Crystal	Space group	Theory	Formation energy [eV/atom]
ScPdZnSn	No. 216	PET-MAD-S 1.6 (machine-learned potential)	-0.57